| formula | functional | log10 of the reverse reaction rate per site in s⁻¹ at unit coverages and 300 °C | log10 of the reaction probability per incident gas molecule at 300 °C |
|---|---|---|---|
| surface reaction CH$_{2}$CO_ads → CH$_{2}$C_ads + O_ads on single-crystal Cu(111) | harmonic transition-state theory on RPBE//rev-vdW-DF2 | 6.5 | -20.5 |